Computed values

formula & case & functional & remark & N 1s core-level binding energy (CLBE, from the surface's pre-adsorption vacuum level, aligned to one measured peak) [eV] & N 1s relative binding energy (substrate line set to zero) [eV] \\
\hline
β-Si3N4(10-10) surface with 4.5 NH2 and 4.5 NH groups per nm² & surface N atom (bonded to 2 Si, and to O of the adsorbate; 2.5 Å below the adsorbate-free surface's top heavy atom) beside adsorbed atomic O, surface coverage 0.76 nm⁻² & PBEsol ΔSCF on r²SCAN+rVV10 geometries & its lab check passed, but had no case like this; at best metastable, as a reacted form is lower; a bond of the surface opens & 402.96 & 1.48 \\